DFT results

1. MgO (magnesium oxide), boron–hydrogen defect pair (B_Mg–H_i), net charge 0 e: r2SCAN (remark: such values missed their lab check, which had only other elements) Mg 2p ΔBE (initial state, defective minus perfect crystal, 5-atom average at 2.9 Å from the defect center) 0.10 eV, Mg 2p ΔBE (initial state, defective minus perfect crystal, 3-atom average at 3.0 Å from the defect center) -0.23 eV, Mg 2p ΔBE (initial state, defective minus perfect crystal, 2-atom average at 4.4 Å from the defect center) -0.53 eV